Relaxed structures from a DFT study of Ta((CH3)3CN)(N(CH3)2)3(NH3) adsorbed on N-terminated ε-TaN(10-11)

They can include metastable forms and reference structures, such as a clean host or a free molecule. Learned potentials proposed many of the starting structures, and made any amorphous part.

A slab (C10H30N89Ta85), relaxed in rev-vdW-DF2 with the first 98 atoms held:
214
Lattice="14.9646 0 0 -5.2147 13.088 0 0 0 27.5" pbc="T T F"
N 11.251 1.442 6
N 1.955 3.312 6
N 7.623 5.182 6
N -1.673 7.051 6
N 3.996 8.921 6
N 9.664 10.791 6
N 0.368 12.661 6
Ta 7.607 0.112 6.553
Ta 13.276 1.981 6.553
Ta 3.98 3.851 6.553
Ta 9.648 5.721 6.553
Ta 0.352 7.59 6.553
Ta 6.02 9.46 6.553
Ta -3.276 11.33 6.553
N 3.023 0.073 6.961
Ta 1.599 1.541 6.961
N 8.692 1.943 6.961
Ta 7.267 3.411 6.961
N -0.604 3.812 6.961
Ta -2.029 5.281 6.961
N 5.064 5.682 6.961
Ta 3.64 7.15 6.961
N 10.732 7.552 6.961
Ta 9.308 9.02 6.961
N 1.436 9.422 6.961
Ta 0.012 10.89 6.961
N 7.105 11.291 6.961
Ta 5.68 12.76 6.961
Ta 4.886 1.101 7.369
Ta 10.555 2.971 7.369
Ta 1.259 4.841 7.369
Ta 6.927 6.711 7.369
Ta -2.369 8.58 7.369
Ta 3.3 10.45 7.369
Ta 8.968 12.32 7.369
N -0.182 1.239 7.922
N 5.487 3.109 7.922
N 11.155 4.979 7.922
N 1.859 6.848 7.922
N 7.527 8.718 7.922
N -1.769 10.588 7.922
N 3.9 12.457 7.922
N 6.716 0.673 8.447
N 12.385 2.542 8.447
N 3.089 4.412 8.447
N 8.757 6.282 8.447
N -0.539 8.151 8.447
N 5.129 10.021 8.447
N -4.167 11.891 8.447
Ta 8.741 1.212 9
Ta -0.555 3.081 9
Ta 5.113 4.951 9
Ta 10.782 6.821 9
Ta 1.486 8.69 9
Ta 7.154 10.56 9
Ta -2.142 12.43 9
Ta 12.029 0.772 9.408
N 4.157 1.173 9.408
Ta 2.733 2.641 9.408
N 9.826 3.043 9.408
Ta 8.401 4.511 9.408
N 0.529 4.912 9.408
Ta -0.895 6.381 9.408
N 6.198 6.782 9.408
Ta 4.773 8.251 9.408
N -3.098 8.652 9.408
Ta 10.442 10.12 9.408
N 2.57 10.521 9.408
Ta 1.146 11.99 9.408
N 8.239 12.391 9.408
Ta 0.352 0.332 9.816
Ta 6.02 2.201 9.816
Ta 11.689 4.071 9.816
Ta 2.393 5.941 9.816
Ta 8.061 7.811 9.816
Ta -1.235 9.68 9.816
Ta 4.433 11.55 9.816
N 10.248 0.469 10.369
N 0.952 2.339 10.369
N 6.62 4.209 10.369
N 12.289 6.078 10.369
N 2.993 7.948 10.369
N 8.661 9.818 10.369
N -0.635 11.688 10.369
N 7.85 1.772 10.894
N -1.446 3.642 10.894
N 4.223 5.512 10.894
N 9.891 7.382 10.894
N 0.595 9.251 10.894
N 6.263 11.121 10.894
N -3.033 12.991 10.894
Ta 4.206 0.442 11.447
Ta 9.875 2.312 11.447
Ta 0.579 4.181 11.447
Ta 6.247 6.051 11.447
Ta -3.049 7.921 11.447
Ta 2.619 9.79 11.447
Ta 8.288 11.66 11.447
Ta 3.881 3.736 11.848
N 1.66 6.004 11.844
Ta 0.243 7.475 11.848
Ta 2.298 13.082 11.847
N 14.584 0.4 11.851
Ta 13.166 1.876 11.879
N 5.298 2.268 11.861
N 10.968 4.135 11.873
Ta 9.544 5.602 11.851
N 7.336 7.877 11.853
Ta 5.922 9.344 11.851
N -1.958 9.745 11.855
Ta -3.372 11.213 11.852
N 3.714 11.611 11.852
Ta 1.489 1.427 12.265
Ta 7.154 3.311 12.27
Ta 12.83 5.18 12.28
Ta 3.528 7.036 12.265
Ta 9.199 8.91 12.262
Ta -0.102 10.78 12.264
Ta 5.576 12.655 12.27
N 11.373 1.574 12.825
N 2.094 3.441 12.784
N 7.751 5.327 12.782
N -1.549 7.188 12.795
N 4.133 9.045 12.794
N 9.804 10.922 12.789
N 0.509 12.795 12.793
N 3.307 0.951 13.335
N 5.345 6.566 13.336
N 11.016 8.445 13.33
N 1.713 10.311 13.331
N 8.972 2.819 13.362
N -0.308 4.697 13.376
N 7.387 12.174 13.355
Ta 5.381 1.616 13.935
Ta 11.027 3.475 13.939
Ta 1.768 5.335 13.909
Ta 7.427 7.214 13.925
Ta -1.86 9.078 13.93
Ta 3.789 10.94 13.924
Ta 9.459 12.818 13.915
Ta 8.561 0.987 14.232
Ta 1.309 8.499 14.246
N 0.768 1.556 14.316
Ta -0.74 2.89 14.261
N 6.412 3.433 14.305
Ta 4.923 4.775 14.27
N 12.069 5.294 14.287
Ta 10.599 6.652 14.254
N 2.812 7.151 14.324
N 8.485 9.028 14.321
Ta 6.974 10.363 14.254
N -0.821 10.908 14.319
Ta -2.327 12.251 14.278
N 4.838 12.725 14.287
Ta 2.668 2.609 14.585
Ta 8.344 4.482 14.608
Ta 4.707 8.211 14.595
Ta 10.374 10.092 14.588
Ta 1.073 11.955 14.583
Ta 11.948 0.649 14.663
Ta -0.944 6.309 14.718
N -0.419 8.198 15.142
N 6.815 0.693 15.153
N 3.168 4.439 15.166
N 8.855 6.326 15.15
N 5.218 10.043 15.158
N -4.09 11.93 15.173
N 12.477 2.61 15.318
H 9.174 3.567 16.166
H -0.137 1.212 16.432
N -1.014 5.552 16.614
H 11.941 4.955 16.711
H 7.802 2.525 16.819
N 11.697 0.213 16.932
H 1.015 6.085 16.914
H 4.946 11.827 16.917
H 9.581 0.435 16.985
C 8.337 3.475 16.964
H 7.606 4.3 17.042
H 0.247 2.644 17.142
H 8.472 12.514 17.136
N -0.36 1.82 17.241
H 7.181 11.306 17.174
C 5.135 12.827 17.34
Ta 12.164 2.225 17.4
C 12.789 5.18 17.369
C 0.129 5.787 17.491
C 7.456 12.326 17.499
N 10.506 2.801 17.803
H 9.928 5.491 17.801
H 13.008 4.303 18.045
H -0.042 1.32 18.076
H 0.395 4.869 18.057
H 12.473 5.971 18.08
C 9.28 3.44 18.199
H -0.097 6.582 18.228
H 5.076 12.771 18.442
C 9.567 4.885 18.645
H 7.432 12.366 18.605
H 8.647 5.354 19.028
H 8.445 1.615 19.062
C 8.568 2.675 19.328
H -0.223 3.043 19.338
N 12.807 2.142 19.357
H 10.325 4.889 19.442
H 7.568 3.104 19.495
H 10.917 1.403 19.965
C -0.912 2.516 20.009
H 9.132 2.745 20.267
H -0.383 1.641 20.442
C 11.843 1.794 20.397
H -1.114 3.206 20.851
H 11.594 2.667 21.035
H 12.263 1.013 21.062
